[r²SCAN+rVV10] a shorted capacitor of wurtzite AlN (0001) between Ni-ended NiSi2(001) electrodes, 8 cation planes thick, fluorite-type NiSi2 strained to fit the film, abrupt single-domain model, polarized from bottom to top, with one N vacancy in the outermost layer at the bottom interface, one per 75 Å², neutral cell, planes counted from the interface that the polarization points away from (remark: not checked against measurements; an electrode reconstructed): density of states at the Fermi level in cation plane 7 = 0.0023 per eV per cation, density of states at the Fermi level in cation plane 8 = 0.012 per eV per cation
[r²SCAN+rVV10] a shorted capacitor of wurtzite Al0.67Sc0.33N (0001) between Mo(110) electrodes, 8 cation planes thick, ordered alloy with zigzag chains of the rarer cation, bcc Mo strained to fit the film, abrupt single-domain model, with 1/3 N added for each outermost cation at its top interface, polarized toward the top interface, planes counted from the interface that the polarization points away from (remark: not checked against measurements): density of states at the Fermi level in cation plane 7 = 0.0040 per eV per cation, density of states at the Fermi level in cation plane 8 = 0.034 per eV per cation
[r²SCAN+rVV10] zero-bias MIM junction of FE HfO2(001) (Pca2_1) with Cr(110) on both sides, film thickness 8 cation planes, bcc Cr matched to the film, single-domain model with abrupt interfaces, polarization counted from cubic fluorite, first plane at the interface that P points away from (remark: not checked against measurements; the electrode is strained by up to 5.4%): density of states at the Fermi level in cation plane 7 = 0.0085 per eV per cation, density of states at the Fermi level in cation plane 8 = 0.17 per eV per cation
[r²SCAN+rVV10] orthorhombic (Pca2_1) Hf0.5Zr0.5O2(001) ferroelectric capacitor with Ti-terminated TiN(111) electrodes at zero bias, 8 cation planes thick, ordered alloy, rock-salt TiN strained to fit the film, abrupt single-domain model, polarization counted from cubic fluorite, with W in place of all the outermost cations and 1 O added for each outermost cation at its top interface, polarized toward the top interface, planes counted from the interface that the polarization points away from (remark: not checked against measurements): density of states at the Fermi level in cation plane 7 = 0.045 per eV per cation, density of states at the Fermi level in cation plane 8 = 0.75 per eV per cation
[r²SCAN+rVV10] shorted PbTiO3 FeCAP (P4mm phase, (001) orientation) with SrO-terminated SrRuO3(001) on both sides, 17 cation planes thick, TiO2-terminated, cubic perovskite SrRuO3 electrodes strained to the film, abrupt single-domain model, with Nb replacing all outermost cations at the top interface, P pointing away from the top interface, planes counted from the top interface (remark: not checked against measurements): density of states at the Fermi level in cation plane 7 = 0.019 per eV per cation, density of states at the Fermi level in cation plane 8 = 0.00069 per eV per cation, density of states at the Fermi level in cation plane 9 = 0.067 per eV per cation, density of states at the Fermi level in cation plane 10 = 0.0017 per eV per cation, density of states at the Fermi level in cation plane 11 = 0.17 per eV per cation, density of states at the Fermi level in cation plane 12 = 0.0034 per eV per cation
[r²SCAN+rVV10] a shorted capacitor of polar (Pca21) Hf0.5Zr0.5O2 (001) between Mo(110) electrodes, 8 cation planes thick, ordered alloy, bcc Mo strained to fit the film, abrupt single-domain model, polarization counted from cubic fluorite, with Pt in place of the metal of the electrode's first plane at its top interface, polarized away from the top interface, planes counted from the interface that the polarization points away from (remark: not checked against measurements; an electrode reconstructed): density of states at the Fermi level in cation plane 7 = 0.0075 per eV per cation, density of states at the Fermi level in cation plane 8 = 0.16 per eV per cation
[r²SCAN+rVV10] orthorhombic (Pca2_1) HfO2(001) ferroelectric capacitor with Ti-terminated TiN(111) electrodes at zero bias, 8 cation planes thick, rock-salt TiN strained to fit the film, abrupt single-domain model, polarization counted from cubic fluorite, with 1/2 F added for each outermost cation at its top interface, polarized away from the top interface, planes counted from the interface that the polarization points away from (remark: not checked against measurements): density of states at the Fermi level in cation plane 7 = 0.017 per eV per cation, density of states at the Fermi level in cation plane 8 = 0.28 per eV per cation
[r²SCAN+rVV10] a shorted capacitor of wurtzite ZnO (0001) between W-ended WN(0001) electrodes, 8 cation planes thick, NiAs-type WN strained to fit the film, single domain, planes counted from the interface that the polarization points away from (remark: not checked against measurements; an interface reacted): density of states at the Fermi level in cation plane 7 = 0.031 per eV per cation, density of states at the Fermi level in cation plane 8 = 0.10 per eV per cation
[r²SCAN+rVV10] zero-bias MIM junction of FE HfO2(001) (Pca2_1) with Mo(110) on both sides, 8 cation planes thick, bcc Mo strained to fit the film, abrupt single-domain model, polarization counted from cubic fluorite, with 1 O added for each outermost cation at its top interface, polarized away from the top interface, planes counted from the interface that the polarization points away from (remark: not checked against measurements): density of states at the Fermi level in cation plane 7 = 0.0064 per eV per cation, density of states at the Fermi level in cation plane 8 = 0.15 per eV per cation
[r²SCAN+rVV10] a shorted capacitor of wurtzite Al0.86B0.14N (0001) between Mo-ended MoN(0001) electrodes, 8 cation planes thick, ordered alloy with zigzag chains of the rarer cation, NiAs-type MoN strained to fit the film, single domain, planes counted from the interface that the polarization points away from (remark: not checked against measurements; the electrode is strained by up to 6.4%; an interface reacted): density of states at the Fermi level in cation plane 7 = 0.0037 per eV per cation, density of states at the Fermi level in cation plane 8 = 0.027 per eV per cation